{"compound": "Ni2Al3", "space_group": "P-3m1", "system": "dissolved Pt, rich limits set by the pure elements or spontaneous vacancies, ignoring other compounds", "method": "r2SCAN meta-GGA", "remark": "this method missed its lab check", "equilibrium activation energy Q for diffusion via Ni vacancies in the Ni-rich limit, measured from its lowest-energy site [eV]": 4.84, "activation energy for Ni-vacancy-mediated diffusion at equilibrium under Al-rich conditions, referenced to the most stable site [eV]": 3.24}
{"compound": "dinickel silicide", "space_group": "Pnma, no. 62", "system": "K impurity, rich limits set by the pure elements or spontaneous vacancies, ignoring other compounds", "method": "PBEsol on r²SCAN geometries", "remark": "the same calculation in r2SCAN missed its lab check; this route is in doubt", "equilibrium activation energy Q for diffusion via Ni vacancies in the Ni-rich limit, measured from its lowest-energy site [eV]": 4.29, "activation energy for Ni-vacancy-mediated diffusion at equilibrium under Si-rich conditions, referenced to the most stable site [eV]": 1.40}